First-principles data

## amorphous InGaZnO4 (cooled at 3 K/ps), nearest metal to an H on metal at interstitial H (charge -1)
LAK ΔSCF on r²SCAN geometries results
remark: not checked against measurements; a learned potential made the glass; some sites include a lasting rearrangement of the glass; most sites probably have a lower form
intersite spread in the chemical shift of the Ga 2p photoelectron binding energy (1σ, restricted to the 6 sites where that atom is Ga): 0.13 eV